First-principles data

tetragonal Au8 Ca1 (space group I4/mmm, No. 139)
functional: r2SCAN
mean Bader charge on calcium atoms: 1.41 e
mean Bader charge on gold atoms: -0.18 e

orthorhombic Ag1 Ba1 Sc1 Te3 (space group Cmcm, No. 63)
functional: r²SCAN+rVV10
mean Bader charge on silver atoms: 0.00 e
mean Bader charge on barium atoms: 1.40 e
mean Bader charge on scandium atoms: 1.72 e
mean Bader charge on tellurium atoms: -1.04 e

orthorhombic La3 P1 S6 (space group Cmc2$_{1}$, No. 36)
functional: r²SCAN+rVV10
mean Bader charge on lanthanum atoms: 1.94 e
mean Bader charge on phosphorus atoms: 0.87 e
mean Bader charge on sulfur atoms: -1.11 e

orthorhombic Mg1 S3 Sr2 (space group Pnma, No. 62)
functional: r2SCAN
mean Bader charge on strontium atoms: 1.55 e
mean Bader charge on magnesium atoms: 1.67 e
mean Bader charge on sulfur atoms: -1.59 e

Ba2YTaO6 (space group I4/m)
functional: r2SCAN
mean Bader charge on barium atoms: 1.58 e
mean Bader charge on yttrium atoms: 2.21 e
mean Bader charge on tantalum atoms: 3.00 e
mean Bader charge on oxygen atoms: -1.40 e

hexagonal Ac2 I1 Rh2 (space group P$\bar{6}$m2, No. 187)
functional: r²SCAN+rVV10
mean Bader charge on actinium atoms: 1.59 e
mean Bader charge on rhodium atoms: -1.16 e
mean Bader charge on iodine atoms: -0.87 e

tetragonal Ca1 Y2 Zn1 (space group P4/mmm, No. 123)
functional: r2SCAN
mean Bader charge on calcium atoms: 1.08 e
mean Bader charge on yttrium atoms: 0.51 e
mean Bader charge on zinc atoms: -2.11 e

Ca2UMoO6 (space group R3)
functional: r²SCAN+U
mean Bader charge on calcium atoms: 1.59 e
mean Bader charge on uranium atoms: 2.75 e
mean Bader charge on molybdenum atoms: 1.99 e
mean Bader charge on oxygen atoms: -1.32 e

HgInPSe (space group R3m)
functional: r²SCAN+rVV10
mean Bader charge on mercury atoms: 0.35 e
mean Bader charge on indium atoms: 1.02 e
mean Bader charge on phosphorus atoms: -0.76 e
mean Bader charge on selenium atoms: -0.61 e

Pd8InSi2 (space group C2/m)
functional: r2SCAN
mean Bader charge on palladium atoms: -0.36 e
mean Bader charge on indium atoms: 0.76 e
mean Bader charge on silicon atoms: 1.06 e

BaAu6Si (space group R-3m)
functional: r2SCAN
mean Bader charge on barium atoms: 1.45 e
mean Bader charge on gold atoms: -0.44 e
mean Bader charge on silicon atoms: 1.20 e

orthorhombic Pd1 Sb1 Yb1 (space group Pnma, No. 62)
functional: r2SCAN
mean Bader charge on ytterbium atoms: 1.44 e
mean Bader charge on palladium atoms: -0.83 e
mean Bader charge on antimony atoms: -0.61 e

Zr3FeB7 (space group Cmcm)
functional: r2SCAN
mean Bader charge on zirconium atoms: 1.65 e
mean Bader charge on iron atoms: 0.41 e
mean Bader charge on boron atoms: -0.76 e

SrCa2SnN (space group P4/mmm)
functional: r²SCAN+rVV10
mean Bader charge on strontium atoms: 1.32 e
mean Bader charge on calcium atoms: 1.37 e
mean Bader charge on tin atoms: -2.06 e
mean Bader charge on nitrogen atoms: -2.00 e

orthorhombic Ag5 Pt5 Sr2 (space group Pmmm, No. 47)
functional: r2SCAN
mean Bader charge on strontium atoms: 1.49 e
mean Bader charge on platinum atoms: -0.57 e
mean Bader charge on silver atoms: -0.03 e

orthorhombic Ca4 H5 N1 (space group Immm, No. 71)
functional: r2SCAN
mean Bader charge on calcium atoms: 1.46 e
mean Bader charge on nitrogen atoms: -1.99 e
mean Bader charge on hydrogen atoms: -0.77 e